Task: estimate the r²SCAN result for Ag₂Au₂Zn₇ (C2/m).
Answer: optical reflectivity R at 450 nm 70 %, optical reflectivity R at 550 nm 75 %, optical reflectivity R at 633 nm 77 % and optical reflectivity R at 650 nm 77 %